Simulation summary

Compound, Symmetry, Functional, Result, observed
RbPSe6, "Pca21, no. 29", PBE0, calculated band gap 3.5 eV, -
PrPt, Pnma, HSE06, formation energy -1.2 eV/atom, "PrPt (Cmcm): formation enthalpy = -206.9 kJ/mol (298 K, high temperature calorimetry)"